DFT results

We ran DFT-PBEsol on Sc2LuN (#166) and found that its phonon-limited resistivity at 300 K is 121.7 μΩ cm. We ran DFT-PBEsol on In4ScLa (#191) and found that its phonon-limited resistivity at 300 K is 54.6 μΩ cm. When W4TiSc (#216) is calculated with DFT-PBEsol, the phonon-limited resistivity at 300 K is 16.4 μΩ cm. We ran DFT-PBEsol on Ti2Ir2NiCuAl2 (P-4m2) and found that its phonon-limited resistivity at 300 K is 67.0 μΩ cm. When ZnIrTiMg (#216) is calculated with DFT (r2SCAN), the phonon-limited resistivity at 300 K is 38.5 μΩ cm. When Zn2Ni3Ca (#191) is calculated with DFT-PBEsol, the phonon-limited resistivity at 300 K is 11.0 μΩ cm. We ran DFT-PBEsol on SnNiIn (#129) and found that its phonon-limited resistivity at 300 K is 16.1 μΩ cm. When unstrained Sn (β, I41/amd) is measured, the resistivity is 12 μΩ cm (293.15 K). When white tin (tin) (uniaxially strained by -1.2% along [100]) is calculated with DFT-PBEsol, the phonon-limited resistivity at 300 K is 9.8 μΩ cm. As measured, V2CGe (P63/mmc) at ambient pressure has a resistivity of 36 μΩ cm (300 K). When V2CGe (P63/mmc) (at 6 GPa) is calculated with DFT (r2SCAN), the phonon-limited resistivity at 300 K is 25.1 μΩ cm. When InAgTi (#194) is calculated with DFT-PBEsol, the phonon-limited resistivity at 300 K is 35.0 μΩ cm. When Ta3Ru (Pm-3n) is calculated with DFT (r2SCAN), the phonon-limited resistivity at 300 K is 22.9 μΩ cm. When RuLu2Ca (#123) is calculated with DFT (r2SCAN), the phonon-limited resistivity at 300 K is 10.4 μΩ cm. When InScY (#129) is calculated with DFT (r2SCAN), the phonon-limited resistivity at 300 K is 135.6 μΩ cm. We ran DFT (r2SCAN) on RuCu2Al3 (P-3m1) and found that its phonon-limited resistivity at 300 K is 10.7 μΩ cm. When MoTa5Ti2 (#139) is calculated with DFT-PBEsol, the phonon-limited resistivity at 300 K is 28.8 μΩ cm. We ran DFT (r2SCAN) on AlInTi4C2 (#187) and found that its phonon-limited resistivity at 300 K is 11.9 μΩ cm.